When a rhodium atom occupying a silicon lattice site (Rh_Si) in zinc blende Ge0.5Si0.5 (ordered model, neutral, 1 unpaired electron) is calculated with PBEsol (remark: rough, as its electronic state depends on the k-points), the distance from Rh to Ge (the nearest Ge) is 2.36 Å, the stretching force constant between Rh and Ge (the nearest Ge) is 9.5 eV/Å², the distance from Rh to Ge (the 2nd to 4th nearest Ge) is 2.37 Å and the stretching force constant between Rh and Ge (the 2nd to 4th nearest Ge) is 8.4 eV/Å².